When tetragonal intermetallic MgZrPd₆ (space group P4/mmm) is calculated with DFT-r2SCAN, the ρλ product along the least favorable axis is 14.3 ×10⁻¹⁶ Ω m². We ran DFT-r2SCAN on tetragonal intermetallic Ca₅Zn₄Sn (space group P4/mmm) and found that its ρλ product along the least favorable axis is 20.3 ×10⁻¹⁶ Ω m². When monoclinic intermetallic Ca₄Cu₂Ag₅ (space group P2/m) is calculated with DFT-r2SCAN, the ρλ product along the least favorable axis is 19.8 ×10⁻¹⁶ Ω m². We ran DFT-r2SCAN on Nb5Mn3 (space group P4/mmm) and found that its ρλ product along the least favorable axis is 20.9 ×10⁻¹⁶ Ω m². When monoclinic intermetallic ScCuZn₃ (space group P2₁/m) is calculated with DFT-r2SCAN, the ρλ product along the least favorable axis is 23.5 ×10⁻¹⁶ Ω m². We ran DFT-r2SCAN on orthorhombic platinum tin antimonide (Pt₃Sn₂Sb) (space group Cmcm) and found that its ρλ product along the least favorable axis is 15.1 ×10⁻¹⁶ Ω m². We ran DFT-r2SCAN on tetragonal intermetallic ScTi₃Cu₂ (space group P4mm) and found that its ρλ product along the least favorable axis is 70.2 ×10⁻¹⁶ Ω m². We ran DFT-r2SCAN on hexagonal intermetallic Y₃Sc (space group P-6m2) and found that its ρλ product along the least favorable axis is 25.9 ×10⁻¹⁶ Ω m² and its spin polarization P of the electric current is 30 %. We ran DFT-r2SCAN on SrPtP2 (space group P2/m) and found that its ρλ product along the least favorable axis is 156 ×10⁻¹⁶ Ω m². When monoclinic intermetallic Ba₃Ga₂Sn₇ (space group P2/m) is calculated with DFT-r2SCAN, the ρλ product along the least favorable axis is 79.3 ×10⁻¹⁶ Ω m². When tetragonal intermetallic Co₂Al₃ (space group I4/mmm) is calculated with DFT-r2SCAN, the ρλ product along the least favorable axis is 75.3 ×10⁻¹⁶ Ω m². When trigonal LiMnTeO₆ (space group P312) is calculated with DFT-r2SCAN, the ρλ product along the least favorable axis is 51.3 ×10⁻¹⁶ Ω m² and the spin polarization P of the electric current is 100 %. When orthorhombic intermetallic Hf₃PdAl₃ (space group Cmcm) is calculated with DFT-r2SCAN, the ρλ product along the least favorable axis is 37.9 ×10⁻¹⁶ Ω m². We ran DFT-r2SCAN on tetragonal intermetallic EuPb (space group P4/mmm) and found that its ρλ product along the least favorable axis is 122 ×10⁻¹⁶ Ω m². When Y4Co3 (space group R-3m) is calculated with DFT-r2SCAN, the ρλ product along the least favorable axis is 59.0 ×10⁻¹⁶ Ω m². We ran DFT-r2SCAN on TiNb2Al2 (space group P4/mbm) and found that its ρλ product along the least favorable axis is 29.2 ×10⁻¹⁶ Ω m². When monoclinic intermetallic Cr₂Rh₃Pt₄ (space group C2/m) is calculated with DFT-r2SCAN, the ρλ product along the least favorable axis is 13.7 ×10⁻¹⁶ Ω m². We ran DFT-r2SCAN on BaMg2Zn (space group R3m) and found that its ρλ product along the least favorable axis is 32.6 ×10⁻¹⁶ Ω m² and its spin polarization P of the electric current is 30 %. When tetragonal intermetallic MoNi₆Zn (space group P4/mmm) is calculated with DFT-r2SCAN, the ρλ product along the least favorable axis is 40.1 ×10⁻¹⁶ Ω m². We ran r2SCAN+rVV10 on orthorhombic intermetallic Sr₂In₃Bi₃ (space group Pmmm) and found that its ρλ product along the least favorable axis is 26.4 ×10⁻¹⁶ Ω m². We ran DFT-r2SCAN on orthorhombic erbium nickel silicide (ErNiSi₃) (space group Cmmm) and found that its ρλ product along the least favorable axis is 47.3 ×10⁻¹⁶ Ω m². We ran DFT-r2SCAN on tetragonal intermetallic Ti₂Rh (space group I4/mmm) and found that its ρλ product along the least favorable axis is 21.9 ×10⁻¹⁶ Ω m². We ran DFT-r2SCAN on orthorhombic intermetallic BaAu₂Ga₅ (space group Immm) and found that its ρλ product along the least favorable axis is 21.8 ×10⁻¹⁶ Ω m². When MoSi2-type TaNi₂ is calculated with DFT-r2SCAN, the ρλ product along the least favorable axis is 16.3 ×10⁻¹⁶ Ω m².